Calculations on Au6AgBa2 (space group Amm2, #38) with r2SCAN yield a ρ_calc of 11.33 g/cm3, a formation energy with respect to competing phases of 39 meV per atom, an E_coh per atom of 3.60 eV per atom and a density of states at the Fermi level of 0.28 per eV per atom.

With r2SCAN+U, we obtain for BaNiTiO4 (space group I4/mmm) a ρ_calc of 5.81 g/cm3 and a formation energy with respect to competing phases of 177 meV per atom.

With r2SCAN, we obtain for HfBa3O5 (space group Immm, #71) a ρ_calc of 6.90 g/cm3, a formation energy with respect to competing phases of 58 meV per atom and an E_coh per atom of 6.18 eV per atom.

Calculations on Si3As5 (space group C2/m, #12) (spin-restricted) with r2SCAN+rVV10 yield a ρ_calc of 3.88 g/cm3 and an E_coh per atom of 3.81 eV per atom.

With r2SCAN+rVV10, we obtain for In2GeTe4 (space group P1, #1) a ρ_calc of 5.78 g/cm3, a formation energy with respect to competing phases of 86 meV per atom and an E_coh per atom of 3.01 eV per atom.

Calculations on SiSe3 (space group Pc, #7) with r2SCAN+rVV10 yield a ρ_calc of 3.93 g/cm3, a formation energy with respect to competing phases of 30 meV per atom and an E_coh per atom of 3.58 eV per atom.

With r2SCAN+rVV10, we obtain for Zr3PbO2 (space group C2/m, #12) a ρ_calc of 8.45 g/cm3, a formation energy with respect to competing phases of 53 meV per atom, an E_coh per atom of 6.52 eV per atom and a density of states at the Fermi level of 0.19 per eV per atom.

Calculations on MoS2-type ReN2 (space group P6_3/mmc, #194) with r2SCAN yield a ρ_calc of 10.21 g/cm3, a formation energy with respect to competing phases of 517 meV per atom, an E_coh per atom of 5.24 eV per atom and a density of states at the Fermi level of 0.56 per eV per atom.

Calculations on ScHfC2N5 (space group Cmcm) with r2SCAN+rVV10 yield a ρ_calc of 5.52 g/cm3, a formation energy with respect to competing phases of 114 meV per atom and an E_coh per atom of 6.54 eV per atom.

Calculations on CuPtFeCrW4 (space group P-1, #2) with r2SCAN yield a ρ_calc of 15.63 g/cm3, a formation energy with respect to competing phases of 91 meV per atom and a density of states at the Fermi level of 0.50 per eV per atom.

With PBEsol, we obtain for SnRu6VTi2Ge2 (space group I4/mmm, #139) a ρ_calc of 10.09 g/cm3, a formation energy with respect to competing phases of 20 meV per atom and a density of states at the Fermi level of 0.30 per eV per atom.

Calculations on TcMo2Ba4O12 (space group R-3m, #166) with r2SCAN+U yield a ρ_calc of 6.50 g/cm3 and a formation energy with respect to competing phases of 14 meV per atom.

With r2SCAN, we obtain for AlMnF7 (space group Imma, #74) a ρ_calc of 3.21 g/cm3, a formation energy with respect to competing phases of 34 meV per atom and an E_coh per atom of 4.56 eV per atom.

Calculations on Au5BO4 (space group P1, #1) with r2SCAN yield a ρ_calc of 11.54 g/cm3, a formation energy with respect to competing phases of 180 meV per atom, an E_coh per atom of 3.98 eV per atom and a density of states at the Fermi level of 0.29 per eV per atom.

With r2SCAN+U, we obtain for Lu3NiFe2O9 (space group Cc) a ρ_calc of 7.80 g/cm3, a formation energy with respect to competing phases of 31 meV per atom and a density of states at the Fermi level of 0.04 per eV per atom.

Calculations on MoWN4 (space group C2, #5) with r2SCAN yield a ρ_calc of 5.66 g/cm3, an E_coh per atom of 5.75 eV per atom and a density of states at the Fermi level of 0.20 per eV per atom.